Simulation summary

When an ordered alloy formed by replacing 1 out of every 8 In atoms with Mn in InP (space group F-43m) (In7MnP8 (F-43m), uncharged cell, stretched in the [111] direction with all other strains free to relax) is calculated with DFT-r2SCAN, the d(Mn–P) of the most stretched bond at tensile strain ε = 12.5% is 2.654 Å, the d(Mn–P) of the most stretched bond at tensile strain ε = 15% is 2.740 Å, the d(Mn–P) of the most stretched bond at tensile strain ε = 17.5% is 2.864 Å, the d(Mn–P) of the most stretched bond at tensile strain ε = 20% is 2.996 Å and the d(Mn–P) of the most stretched bond at tensile strain ε = 22.5% is 3.295 Å.